Q: What does revPBE give for tetragonal Te5Tl2 (I4/m, #87) (remark: doubtful: the gap is so narrow that the bands may be inverted)?
A: The mean electron effective mass is 0.26 electron masses.

Task: estimate the PBEsol result for BaSrTi2O6 (I4mm) (+4.5% uniaxial strain along [100]).
Answer: mean electron effective mass 0.58 electron masses